DFT results

vdW-DF-C09 run on Cl2Ir2OS (Pm, #6) (remark: doubtful: the cell and its end members may not have kept one structure) finished: enthalpy of mixing ΔH_mix from the P3m1 end members IrSCl and IrOCl = 11.15 meV/atom